At the HSE level, F on N's site in wurtzite GaN (P63mc) (remark: shallow levels aren't counted) shows a highest stable charge state q_max of 2 e and a lowest stable charge state of 0 e.
According to HSE, Ba on Hf's site next to Zr on Hf's site in monoclinic HfO2 (P21/c) (remark: the host may rearrange around Ba_Hf–Zr_Hf(+1); a lower state of Ba_Hf–Zr_Hf(+1) may be missing; shallow levels aren't counted) has a highest stable charge state q_max of 1 e.
According to HSE, the F_O–Ti_Hf pair in monoclinic ordered Hf0.5Zr0.5O2 (Pc, no. 7) (long-range-ordered alloy) (remark: shallow levels aren't counted) has a highest stable charge state q_max of 2 e and a lowest stable charge state of -1 e.
At the HSE level, the C_Al–Ga_Al pair in alpha-alumina (remark: shallow levels aren't counted) shows a highest stable charge state q_max of 3 e.
According to HSE, Sr_La in hexagonal lanthanum oxide (remark: the host may rearrange around Sr_La(+1); shallow levels aren't counted) has a highest stable charge state q_max of 1 e.
According to HSE, the Ga_Al–Si_Al pair in aluminum nitride (AlN) (remark: shallow levels aren't counted) has a highest stable charge state q_max of 1 e and a lowest stable charge state of -1 e.
At the HSE level, the N_O–Y_Zr pair in zircon (ZrSiO4) (remark: N_O–Y_Zr(+4) may not be converged; the host may rearrange around N_O–Y_Zr(+4); shallow levels aren't counted) shows a highest stable charge state q_max of 4 e.
According to HSE, the C_Si–V_Ge pair in zinc-blende Si0.5Ge0.5 (long-range-ordered alloy) (remark: C_Si–v_Ge(0) can rearrange into a lower defect; shallow levels aren't counted) has a highest stable charge state q_max of 0 e.
At the HSE level, Na on Ca's site next to a vacancy of Ca in CaF2 (Fm-3m) (remark: the host may rearrange around Na_Ca–v_Ca(0); shallow levels aren't counted) shows a highest stable charge state q_max of 0 e.
According to HSE, Pt on Si's site next to interstitial H in diamond cubic Si (Fd-3m) (remark: shallow levels aren't counted) has a highest stable charge state q_max of 1 e and a lowest stable charge state of -1 e.
At the HSE level, the Cl_O–V_O pair in zinc oxide (ZnO) (remark: shallow levels aren't counted) shows a highest stable charge state q_max of 3 e and a lowest stable charge state of 1 e.
According to HSE, As_Si in quartz (silica) (P3_221, no. 154) (remark: shallow levels aren't counted) has a highest stable charge state q_max of 1 e and a lowest stable charge state of -1 e.
At the HSE level, the F_S–Re_Mo pair in 2H-molybdenum disulfide (P6_3/mmc, no. 194) (remark: shallow levels aren't counted) shows a highest stable charge state q_max of 1 e and a lowest stable charge state of -1 e.
According to HSE, P on Si's site next to interstitial N in 4H-SiC (P63mc) (remark: shallow levels aren't counted) has a highest stable charge state q_max of 2 e and a lowest stable charge state of 0 e.
According to HSE, the C_As–V_As pair in gallium arsenide (GaAs) (remark: shallow levels aren't counted) has a highest stable charge state q_max of 2 e and a lowest stable charge state of -2 e.